DFT results

With rigid-ion Morse (force field), we obtain for barium manganese oxide (Ba₂MnO₃) (C2/c) (remark: not the ground state) a lowest ω_opt(Γ) (< 0 if imaginary) of 39.93 cm^-1.
Calculations on a (001)-oriented PdPtSe₂S₂ surface (P2₁/c) (8.4 Å film) with TPSS (remark: doubtful: it includes the strain energy of another functional's geometry) yield a surface energy σ of 0.51 J m⁻².